Simulation summary

We ran LAK on r2SCAN geometries on an O atom (bonded to 1 Ga and 3 Zn; 2.81 Å from the defect) at an O vacancy (charge +2; the missing O was bonded to 2 Ga and 1 Zn; nearest metals Ga at 2.1 Å, Zn at 2.2 Å, Ga at 2.6 Å, Zn at 3.0 Å and In at 3.2 Å) in amorphous InGaZnO4 (remark: such values missed their lab check; a learned potential made the glass) and found that its C_Q (e²qQ/h) of ¹⁷O is -3.06 MHz.